Simulation summary

formula & case & functional & remark & result \\
\hline
Si(111), with one H on each top Si atom & etch step (*Si)Ge(OH)3 + H2O(g) → *SiH + Ge(OH)4(g) (H2O breaking the last Ge-Si back bond), 1.15 nm² cell & transition-state theory on ωB97M-V//r2SCAN+rVV10 with a CCSD(T) cluster correction & r2SCAN+rVV10 missed its lab check on barriers & log10 r (r in s⁻¹ per free site) from the gas phase at 1 Torr, 25 °C -27.7; log10 r (r in s⁻¹ per free site) from the gas phase at 1 Torr, 250 °C -15.2; log10 r (r in s⁻¹ per free site) from the gas phase at 1 Torr, 600 °C -8.4; log10 of the rate coefficient in s⁻¹ for crossing the activation barrier from the adsorbed state, 25 °C -23.8; log10 of the rate coefficient in s⁻¹ for crossing the activation barrier from the adsorbed state, 250 °C -8.6; log10 of the rate coefficient in s⁻¹ for crossing the activation barrier from the adsorbed state, 600 °C -0.5 \\
bare Mo(110) & etch step CHF3(g) → CHF2 (on 3 Mo) + F (on 3 Mo) (CHF3 breaking its C-F bond), 1.12 nm² cell & transition-state theory on r2SCAN+rVV10 & not checked against measurements & log10 r (r in s⁻¹ per free site) from the gas phase at 1 Torr, 25 °C -8.7; log10 r (r in s⁻¹ per free site) from the gas phase at 1 Torr, 250 °C -3.6; log10 r (r in s⁻¹ per free site) from the gas phase at 1 Torr, 600 °C -0.6; log10 of the rate coefficient in s⁻¹ for crossing the activation barrier from the adsorbed state, 25 °C -2.1; log10 of the rate coefficient in s⁻¹ for crossing the activation barrier from the adsorbed state, 250 °C 4.4; log10 of the rate coefficient in s⁻¹ for crossing the activation barrier from the adsorbed state, 600 °C 7.9 \\
amorphous SiO2 with 4.1 OH per nm² & etch step (*O)Si(OH)3 + H2O(g) → *OH + Si(OH)4(g) (H2O breaking the last Si-O back bond; once the site has reacted with 2 H2O), at the Si that starts bonded to O at 1.61, O at 1.61, O at 1.63 and O at 1.65 Å, whose 1.63 Å bond breaks, 1.45 nm² cell & transition-state theory on r2SCAN+rVV10 & this method missed its lab check on barriers; one patch of a glass that a learned potential made; one site of one small amorphous model; the surface is metastable, as it has a lower form & log₁₀ of the barrier-crossing rate (s⁻¹ per free site) from the gas phase at 250 °C and 1 Torr -5.9; log₁₀ of the barrier-crossing rate (s⁻¹ per free site) from the gas phase at 600 °C and 1 Torr -2.6; log₁₀[k(25 °C)/s⁻¹] for reaction from the adsorbed complex -12.8; log₁₀[k(250 °C)/s⁻¹] for reaction from the adsorbed complex -2.3; log₁₀[k(600 °C)/s⁻¹] for reaction from the adsorbed complex 3.2 \\
a-Si3N4 surface at coverages of 4.3 nm⁻² for NH2 and 4.3 nm⁻² for NH & etch step (*N)2(*NH)Si(NH2) + HF(g) → (*N)2(*NH)SiF + NH3(g) (HF replacing NH2), at the Si that starts bonded to N at 1.71, N at 1.71, N at 1.81 and N at 1.85 Å, whose 1.71 Å bond breaks, 1.16 nm² cell & transition-state theory on rev-vdW-DF2//r2SCAN+rVV10 & r2SCAN+rVV10 missed its lab check on barriers; its edge-sharing tetrahedra may be unusually reactive; one patch of a glass that a learned potential made; one site of one small amorphous model; other bonds change too; the surface is metastable, as it has a lower form & log₁₀ of the barrier-crossing rate (s⁻¹ per free site) from the gas phase at 25 °C and 1 Torr -1.2; log₁₀ of the barrier-crossing rate (s⁻¹ per free site) from the gas phase at 250 °C and 1 Torr 0.2; log₁₀ of the barrier-crossing rate (s⁻¹ per free site) from the gas phase at 600 °C and 1 Torr 0.9 \\
Ge(100)-(2×1), with one H on each dimer atom & etch step (*Ge)2(*GeH)GeH + HF(g) → (*Ge)2(*GeH)GeF + H2(g) (HF replacing H), 1.28 nm² cell & transition-state theory on RPBE//r2SCAN+rVV10 & r2SCAN+rVV10 missed its lab check on barriers & log₁₀ of the barrier-crossing rate (s⁻¹ per free site) from the gas phase at 25 °C and 1 Torr -19.1; log₁₀ of the barrier-crossing rate (s⁻¹ per free site) from the gas phase at 250 °C and 1 Torr -9.2; log₁₀ of the barrier-crossing rate (s⁻¹ per free site) from the gas phase at 600 °C and 1 Torr -3.9 \\
Si0.5Ge0.5(100)-(2×1) with one Cl per dimer atom & etch step (*Si)2GeCl2 + HCl(g) → (*Si)GeCl3 + *SiH (HCl breaking the Ge-Si back bond; once the site has reacted with 1 Cl2), at a site where one Ge atom starts bonded to Cl at 2.14, Cl at 2.24, Si at 2.37, Si at 2.46 Å, 1.22 nm² cell & transition-state theory on HSE06-D3(BJ)//r2SCAN+rVV10 with a ωB97M-V cluster correction & r2SCAN+rVV10 missed its lab check on barriers; includes the strain of a crowded layer; one random arrangement of the alloy & log10 r (r in s⁻¹ per free site) from the gas phase at 1 Torr, 25 °C -21.6; log10 r (r in s⁻¹ per free site) from the gas phase at 1 Torr, 250 °C -10.8; log10 r (r in s⁻¹ per free site) from the gas phase at 1 Torr, 600 °C -5.0; log10 of the rate coefficient in s⁻¹ for crossing the activation barrier from the adsorbed state, 25 °C -15.4; log10 of the rate coefficient in s⁻¹ for crossing the activation barrier from the adsorbed state, 250 °C -3.7 \\
otherwise clean GaAs(110) & reaction AsH3(g) + CH3* → AsH2* + CH4(g) (exchange with a surface group; the molecule's H atom bonds to the surface group's C atom, and the rest of the molecule stays on the surface) at a surface Ga atom, a neighbouring As bears H, 1.35 nm² cell & transition-state theory on r2SCAN+rVV10 & not checked against measurements; the barrier may be largely the molecule's release from another site & log10 r (r in s⁻¹ per free site), from the gas phase at 1 Torr and 400 °C -6.1; log10 r (r in s⁻¹ per free site), from the gas phase at 1 Torr and 550 °C -4.6; log10 r (r in s⁻¹ per free site), from the gas phase at 1 Torr and 700 °C -3.5; lg(k/s⁻¹), adsorbed state → TS, at 400 °C -0.8; lg(k/s⁻¹), adsorbed state → TS, at 550 °C 1.5; lg(k/s⁻¹), adsorbed state → TS, at 700 °C 3.1 \\
amorphous InGaZnO4 with 6.9 OH per nm² & reaction O-SnMe3* + H2O → O-SnMe2(OH)* + CH4 (co-reactant's ligand exchange; following O-H* + SnMe4 → O-SnMe3* + CH4; the grafted Sn is bonded to one O of the surface), 1.16 nm² cell & transition-state theory on r2SCAN+rVV10 & this method missed its lab check on barriers; a lower path may exist; one patch of a glass that a learned potential made & log10 r (r in s⁻¹ per free site), from the gas phase at 1 Torr and 100 °C -8.0; log10 r (r in s⁻¹ per free site), from the gas phase at 1 Torr and 200 °C -5.9; log10 r (r in s⁻¹ per free site), from the gas phase at 1 Torr and 300 °C -4.6; log10 r (r in s⁻¹ per free site), from the gas phase at 1 Torr and 400 °C -3.6; lg(k/s⁻¹), adsorbed state → TS, at 100 °C -8.0; lg(k/s⁻¹), adsorbed state → TS, at 200 °C -3.7 \\
H-covered 4H-SiC(000-1) & reaction NH3(g) + H* → NH2* + H2(g) (exchange with a surface group; the two bonds swap partners) at a surface C atom, 0.98 nm² cell & transition-state theory on r2SCAN+rVV10 & not checked against measurements & log10 r (r in s⁻¹ per free site), from the gas phase at 1 Torr and 1100 °C -8.3; log10 r (r in s⁻¹ per free site), from the gas phase at 1 Torr and 1350 °C -5.7; log10 r (r in s⁻¹ per free site), from the gas phase at 1 Torr and 1600 °C -3.8 \\
bare monoclinic ZrO2(-111) & etch step CH3Cl(g) → CH3 (on 1 O) + Cl (on 1 Zr) (CH3Cl breaking its C-Cl bond), 1.33 nm² cell & transition-state theory on ωB97M-V//r2SCAN+rVV10 & not checked against measurements & log10 r (r in s⁻¹ per free site) from the gas phase at 1 Torr, 250 °C -6.4; log10 r (r in s⁻¹ per free site) from the gas phase at 1 Torr, 600 °C -3.0; log10 of the rate coefficient in s⁻¹ for crossing the activation barrier from the adsorbed state, 25 °C -13.8; log10 of the rate coefficient in s⁻¹ for crossing the activation barrier from the adsorbed state, 250 °C -2.4; log10 of the rate coefficient in s⁻¹ for crossing the activation barrier from the adsorbed state, 600 °C 3.7 \\
otherwise H-terminated GaN(0001) & reaction Al(CH3)3(g) + NH2* → NH(Al(CH3)2)* + CH4(g) (exchange with a surface group; the two bonds swap partners) at a surface Ga atom, H on three top atoms in four, a neighbouring Ga bears H, 1.05 nm² cell & transition-state theory on ωB97M-V//r2SCAN+rVV10 & not checked against measurements; other bonds change too; the surface rearranged as it relaxed & log10 r (r in s⁻¹ per free site), from the gas phase at 1 Torr and 700 °C 1.4; log10 r (r in s⁻¹ per free site), from the gas phase at 1 Torr and 900 °C 1.1; log10 r (r in s⁻¹ per free site), from the gas phase at 1 Torr and 1100 °C 1.0 \\